First-principles data

Cd2Zn3Se2Te3 (R3m) by PET-MAD-S 1.6 (machine-learned potential) => lowest zone-center optical phonon frequency (negative if imaginary) 25.50 1/cm, Tr(κL)/3 at 300 K 3.908 W/(m·K), κ_lat ⊥ c at 300 K 4.423 W/(m·K), average κL at 300 K (isotopically pure) 3.981 W/(m·K)
MnFe₂Co₃ (P4/mmm), -2.4% biaxial strain in the (110) plane by r2SCAN+rVV10 => mean atomic volume 11.0 Å³ per atom
La₂CoSn (R3m), -1.6% biaxial strain in the (11-20) plane by PBEsol+DMFT => maximum long-time d-shell magnetic moment in the paramagnetic phase 0.282 Bohr magnetons, instantaneous d-shell moment (maximum over sites) 1.512 Bohr magnetons, quasiparticle mass renormalization 1.228
In₃AsSb₂ (P6₃mc) by r2SCAN => mean atomic volume 33.0 Å³ per atom